Calculated properties

Calculations on TlCa3As (Cmcm, no. 63) with DFT (r2SCAN) yield a ΔEf of -0.82 eV/atom.
Calculations on ZrPd2 (I4/mmm) with DFT (r2SCAN) yield a ΔEf of -0.79 eV/atom.
Calculations on Be2(SO4)F2 (C2) with DFT (PBE) yield a ΔEf of -2.28 eV/atom.
With r2SCAN+U+rVV10, we obtain for CsMo2I2Br5 (I-42d) a ΔEf of -0.97 eV/atom.
Calculations on Al14Ni6Ce3Ge6 (P-3m1, no. 164) with DFT (r2SCAN) yield a ΔEf of -0.49 eV/atom.
Calculations on Sr4OsO6Cl (P4/mmm) with r2SCAN+rVV10 yield a ΔEf of -2.41 eV/atom.
As measured, Ni2O3 (phase not stated) has a formation enthalpy of -489.5 kJ/mol. Calculations on Ni2O3 (R-3) with hybrid DFT (HSE06) yield a ΔEf of -1.03 eV/atom.
With r2SCAN+rVV10, we obtain for Sc(SO4)Br (P4/nmm) a ΔEf of -2.20 eV/atom.
Calculations on Ga5Ba3Si (P-6m2, no. 187) with DFT (r2SCAN) yield a ΔEf of -0.56 eV/atom.
With DFT (r2SCAN), we obtain for FeScSi (Pnma, no. 62) a ΔEf of -0.61 eV/atom.
Calculations on Th5Pb2O11F2 (Imm2, no. 44) with DFT (r2SCAN) yield a ΔEf of -3.61 eV/atom.
Calculations on Mg2NaKH6 (P-31m, no. 162) with hybrid DFT (HSE06) yield a ΔEf of -0.22 eV/atom.
Calculations on PbAgO3 (Im-3, no. 204) with DFT (r2SCAN) yield a ΔEf of -0.60 eV/atom.
With DFT (r2SCAN), we obtain for SrGeN2 (Pna21, no. 33) a ΔEf of -0.69 eV/atom.
With r2SCAN+U, we obtain for layered perovskite NiRb2F4 a ΔEf of -2.74 eV/atom.
With r2SCAN+rVV10, we obtain for HgTl4SeS2 (C2/m, no. 12) a ΔEf of -0.34 eV/atom.
Calculations on Te15Br2Cl2 (P1, no. 1) with r2SCAN+rVV10 yield a ΔEf of -0.10 eV/atom.
Calculations on Li5Mn3Al2O10 (P-1) with DFT (PBE) yield a ΔEf of -2.17 eV/atom.
When MoO2Cl2(H2O) (phase not stated) is measured, the formation enthalpy is -1.33 eV/atom (298 K). With r2SCAN+D4, we obtain for MoO2Cl2·H2O (Pmn21, no. 31) a ΔEf of -1.44 eV/atom.
Calculations on ZrTi2S6 (P21/m) with r2SCAN+rVV10 yield a ΔEf of -1.59 eV/atom.
Experiment gives Sr(OH)2(H2O) (Pmc21) a formation enthalpy of -302.3 kcal/mol, or -1.639 eV/atom (298 K). Calculations on Sr(OH)2·H2O (Imm2) with r2SCAN+rVV10 yield a ΔEf of -1.63 eV/atom.
With DFT (r2SCAN), we obtain for LiOs2O6 (P42/mnm) a ΔEf of -1.35 eV/atom.
With DFT (r2SCAN), we obtain for HfTiRh2Sb2 (I-42d) a ΔEf of -0.99 eV/atom.
Calculations on elpasolite (AlNaK2F6) with r2SCAN0 yield a ΔEf of -3.55 eV/atom.